DFT results

PBE+D3(BJ) run on W4S7Se (P3m1), +1.8% shear strain between [1-100] and [0001] finished: average nearest-neighbor distance ⟨d_NN⟩ = 2.418 Å, minimum first-shell coordination distance d_min of S = 2.402 Å, longest S bond length in the first coordination shell = 2.412 Å
PET-OMat-S (machine-learned potential) run on CuPt-ordered In0.5Ga0.5P finished: mean atomic volume = 23.6 Å^3/atom
DFT-r2SCAN run on ferroelectric lithium metaniobate (R3c), uniaxial strain ε = -1% along [1-100] finished: directionally averaged hole effective mass (harmonic mean) = 1.907 mₑ, E_strain = 0.593 meV/atom, uniaxial stress σ (positive in tension) = -1.814 GPa
GFN1-xTB (tight binding) run on GaN (gallium mononitride), under biaxial strain of +1% in the (0001) plane finished: E_strain = 1.721 meV/atom, average of the two in-plane principal stresses (tension taken as positive) = 2.090 GPa
DFT-r2SCAN run on NiWO4 (P2/c), -3.6% uniaxial strain along [001], other dimensions held finished: average nearest-neighbor distance ⟨d_NN⟩ = 1.864 Å, minimum first-shell coordination distance d_min of O = 1.804 Å, longest O bond length in the first coordination shell = 2.107 Å
DFT-PBEsol run on tetragonal ordered ReW0.5Mo0.5O6 (P4mm) finished: calculated E_gap = 0.00 eV
r2SCAN+D4 run on α-Bi2SeO5, ε_biax = -4.5% in the (100) plane, all other strains zero finished: calculated direct gap E_g,dir = 2.958 eV
HSE06@PBE run on monoclinic Al5GaP3As3 (Cm) finished: calculated direct gap E_g,dir = 2.356 eV
DFT-PBE run on Pd2Ni2GeSi3 (Pm), -0.75% uniaxial strain along [001] finished: mean atomic volume = 14.0 Å^3/atom
DFT-r2SCAN run on elemental silicon-III finished: lowest zone-centre optic mode frequency (negative when imaginary) = 175.0 cm⁻¹
DFT-PBEsol run on As3Sb (Pm), -1.6% uniaxial strain along [001] finished: longest Sb bond length in the first coordination shell = 3.033 Å, average transverse strain = 0.106 %
HSE06@PBE run on monoclinic SiO2 (silicon(IV) oxide) (C2/c), uniaxial strain ε = +3% along [001] finished: calculated E_gap = 7.22 eV [observed: unstrained SiO2 (phase not stated): band gap 9.0 eV (indirect)]